crystal  symmetry  theory  result
CdMg3ZnS2Te3  Cm  r2SCAN  mean bond length at the Zn site for 4-fold coordination 2.488 Å; mean bond length at the Mg site for 4-fold coordination 2.690 Å
Mg5ZnS2Te4  Cm, No. 8  HSE06  mean bond length at the Zn site for 4-fold coordination 2.560 Å; mean bond length at the Mg site for 4-fold coordination 2.689 Å
Be2ZnCdSe4  Pc  r2SCAN  mean bond length at the Zn site for 4-fold coordination 2.465 Å; mean bond length at the Cd site for 4-fold coordination 2.630 Å
Be2ZnSe3  Cc  HSE06  mean bond length at the Zn site for 4-fold coordination 2.442 Å
Sr3ZnCuO5  Imm2, No. 44  r2SCAN  mean bond length at the Zn site for 4-fold coordination 2.004 Å
PbZn3Se2Te2  Cm, No. 8  PBEsol  mean bond length at the Zn site for 4-fold coordination 2.576 Å
Zn4Se2STe  Pm, No. 6  r2SCAN  mean bond length at the Zn site for 4-fold coordination 2.478 Å
HgZn2Se3  Cc  HSE06  mean bond length at the Zn site for 4-fold coordination 2.477 Å
Ba3ZnCdSb4  Cm, No. 8  r2SCAN  mean bond length at the Zn site for 4-fold coordination 2.843 Å; mean bond length at the Cd site for 4-fold coordination 2.914 Å
Zn4SeS2Te  Cm, No. 8  HSE06  mean bond length at the Zn site for 4-fold coordination 2.464 Å
MgZn2Ge3As6  C2, No. 5  r2SCAN  mean bond length at the Zn site for 4-fold coordination 2.436 Å
CdZnSSe  Pm, No. 6  r2SCAN  mean bond length at the Zn site for 4-fold coordination 2.419 Å
Zn3HgSSe2Te  Pmm2  r2SCAN  mean bond length at the Zn site for 4-fold coordination 2.498 Å
Ba3Zn2Sb4  C2/m, No. 12  r2SCAN  mean bond length at the Zn site for 4-fold coordination 2.796 Å
MgZn3STe3  Pmm2, No. 25  r2SCAN  mean bond length at the Zn site for 4-fold coordination 2.597 Å
Zn2Cd2SSeTe2  Fmm2, No. 42  HSE06  mean bond length at the Zn site for 4-fold coordination 2.560 Å